DFT results

When BiSe$_2$V (C2, monoclinic) is calculated with r²SCAN, the elastic constant (C46) is -3.5 GPa.

When CF$_2$La$_4$N (P2/m, monoclinic) is calculated with r²SCAN, the elastic constant (C11) is 159 GPa, the elastic constant (C12) is 54.7 GPa, the elastic constant (C13) is 60.2 GPa, the elastic constant (C22) is 160 GPa, the elastic constant (C23) is 61.7 GPa and the elastic constant (C33) is 106 GPa.

When TiAuSn (P63mc) is calculated with r²SCAN, the elastic constant (C11) is 188 GPa, the elastic constant (C12) is 116 GPa, the elastic constant (C13) is 63.3 GPa, the elastic constant (C33) is 73.3 GPa and the elastic constant (C44) is 33.0 GPa.

When Ag$_7$Ga (Fm$\bar{3}$m, cubic) is calculated with r²SCAN, the elastic constant (C11) is 124 GPa, the elastic constant (C12) is 93.1 GPa and the elastic constant (C44) is 45.0 GPa.

We ran r²SCAN on MoTa$_2$Zn (P4/mmm, tetragonal) and found that its elastic constant (C11) is 343 GPa, its elastic constant (C12) is 141 GPa, its elastic constant (C13) is 141 GPa, its elastic constant (C33) is 281 GPa, its elastic constant (C44) is 99.5 GPa and its elastic constant (C66) is 107 GPa.

When ScV2Al20 (Fd-3m) is calculated with r²SCAN, the elastic constant (C11) is 171 GPa, the elastic constant (C12) is 68.6 GPa and the elastic constant (C44) is 68.1 GPa.

We ran r²SCAN on As$_3$S$_2$Sc$_6$Te (C2/m, monoclinic) and found that its elastic constant (C44) is 82.8 GPa, its elastic constant (C55) is 51.6 GPa, its elastic constant (C66) is 48.1 GPa, its elastic constant (C15) is 18.2 GPa, its elastic constant (C25) is -6.9 GPa and its elastic constant (C35) is -5.7 GPa.

When AsRu$_6$V$_5$ (Immm, orthorhombic) is calculated with r²SCAN, the elastic constant (C11) is 387 GPa, the elastic constant (C12) is 189 GPa, the elastic constant (C13) is 180 GPa, the elastic constant (C22) is 336 GPa, the elastic constant (C23) is 221 GPa and the elastic constant (C33) is 384 GPa.